Q: What does transition-state theory on optB88-vdW//r2SCAN+rVV10 give for the reaction AlCl3 → AlCl2* + Cl* at a full inhibitor layer of (dimethylamino)trimethylsilane (bound by SiMe3(NMe2) → SiC5H14N* + ½ H2; 2.0 per nm²) on clean W(110) (1.48 nm² slab cell, gas phase at 10 Pa) (remark: not checked against measurements; from a constrained structure, not a true saddle; other bonds change too; the inhibitors move aside, over an unknown barrier; the top may be a constrained point on the way into the layer; with estimated vibrations)?
A: The log10 of the reverse rate constant in s⁻¹ (250 °C) is 1.1.

Task: estimate the transition-state theory on rev-vdW-DF2//r2SCAN+rVV10 result for the reaction RuO4 → RuO3* + O* at a full inhibitor layer of 1,2,4-triazole (bound by triazole → C2H3N3*; 3.8 per nm²), less one molecule per cell, on bare Ru(0001) (1.57 nm² cell, gas at 10 Pa) (remark: not checked against measurements; from a constrained structure, not a true saddle; with estimated vibrations).
Answer: log10 of the reverse rate constant in s⁻¹ (250 °C) 9.1 and log10 of the reaction probability per collision (250 °C) 0.0

Q: What does transition-state theory on optB88-vdW//r2SCAN+rVV10 give for the reaction [CH3O]* + Hf(NMe2)4 → NMe2* + [CH3O]Hf(NMe2)3 (Hf(NMe2)4 = tetrakis(dimethylamido)hafnium) at a full inhibitor layer of trimethoxy(propyl)silane (bound by Si(nPr)(OMe)3 → SiC5H13O2* + CH3O*; 1.7 per nm²), less one molecule per cell, on pristine (100) surface of TiN (1.78 nm² slab cell, gas phase at 10 Pa) (remark: not checked against measurements; from a constrained structure, not a true saddle; in the adsorbed product the ligand only bridges to the surface; its electronic state is in doubt; the constraint may raise the top; the products lie above the transition state; with estimated vibrations)?
A: The log10 of the reverse rate constant in s⁻¹ (250 °C) is 7.6.

Q: What does transition-state theory on HSE06-D3(BJ)//r2SCAN+rVV10 give for the reaction [C4H9O3P]H* + MoCl5 → [C4H9O3P]MoCl4* + HCl at a full inhibitor layer of butylphosphonic acid (bound by BuPO3H2 + OH* → PC4H10O3* + H2O; 3.4 per nm²) on amorphous SiO2 surface with an OH density of 4.1 nm⁻² (1.45 nm² slab cell, gas phase at 10 Pa) (remark: not checked against measurements; a chelated product may be lower; an unconfirmed saddle; one patch of a glass that a learned potential made; the slab has a lower form; with estimated vibrations)?
A: The log10 of the reverse rate constant in s⁻¹ (400 °C) is 7.1.

Q: What does transition-state theory on r2SCAN+rVV10 give for the reaction O-[C5H13O2Si]* + Hf(OtBu)4 → O-Hf(OtBu)3* + [C5H13O2Si]OtBu* (Hf(OtBu)4 = tetrakis(tert-butoxo)hafnium) at a full inhibitor layer of trimethoxy(propyl)silane (bound by Si(nPr)(OMe)3 + H* → SiC5H13O2* + CH4O; 2.5 per nm²) on amorphous HfO2 surface with an OH density of 6.7 nm⁻² (1.19 nm² slab cell, gas phase at 10 Pa) (remark: not checked against measurements; a higher saddle may lie on the way; an unconfirmed saddle; one patch of a glass that a learned potential made; other bonds change too; with estimated vibrations)?
A: The log10 of the reverse rate constant in s⁻¹ (250 °C) is 2.5.

Q: What does transition-state theory on rev-vdW-DF2//r2SCAN+rVV10 give for the reaction N-H* + Hf(NMe2)4 → N-Hf(NMe2)3* + HNMe2 (Hf(NMe2)4 = tetrakis(dimethylamido)hafnium) on a-Si3N4 slab terminated by NH2 (4.3 nm⁻²) and NH (4.3 nm⁻²) (1.16 nm² slab cell, gas phase at 10 Pa) (remark: this method missed its lab check on sticking probabilities; crowded by its periodic images; includes a surface proton's move; its edge-sharing tetrahedra may be unusually reactive; one patch of a glass that a learned potential made; the slab has a lower form)?
A: The log10 of the reverse rate constant in s⁻¹ (250 °C) is 12.9.

Q: What does transition-state theory on optB88-vdW//r2SCAN+rVV10 give for the reaction C4H10N* + H2O → BuNH2 + OH* at a full inhibitor layer of butylamine (bound by BuNH2 → C4H10N* + ½ H2; 6.1 per nm²) on clean Cu(111) (1.48 nm² slab cell, gas phase at 10 Pa) (remark: r2SCAN+rVV10 missed its lab check on layers' densities and losses; an unconfirmed saddle; with estimated vibrations)?
A: The log10 of the reverse rate constant in s⁻¹ (250 °C) is 9.0 and the log10 of the reaction probability per collision (250 °C) is -5.9.

Task: estimate the transition-state theory on optB88-vdW//r2SCAN+rVV10 result for the reaction Mo(cht)(CO)3 → Mo(cht)(CO)2* + CO* (Mo(cht)(CO)3 = tricarbonyl(cycloheptatriene)molybdenum) at a full inhibitor layer of butanethiol (bound by BuSH → C4H9S* + ½ H2; 5.9 per nm²), less one molecule per cell, on clean Mo(110) (1.54 nm² slab cell, gas phase at 10 Pa) (remark: not checked against measurements; a higher saddle may lie on the way; a spectator ligand has slipped on or left its metal; from a constrained structure, not a true saddle; other bonds change too; the inhibitors move aside, over an unknown barrier; the top may be a constrained point on the way into the layer; with estimated vibrations).
Answer: log10 of the reverse rate constant in s⁻¹ (250 °C) -6.5

Q: What does transition-state theory on ωB97M-V//r2SCAN+rVV10 give for the reaction Hf(NEtMe)4 → Hf(NEtMe)3* + NEtMe* (Hf(NEtMe)4 = tetrakis(ethylmethylamido)hafnium) on bare a-Al2O3 (1.11 nm² slab cell, gas phase at 10 Pa) (remark: r2SCAN+rVV10 missed its lab check on sticking probabilities; an unconfirmed saddle; crowded by its periodic images; one patch of a glass that a learned potential made; with estimated vibrations)?
A: The log10 of the reverse rate constant in s⁻¹ (250 °C) is 12.3.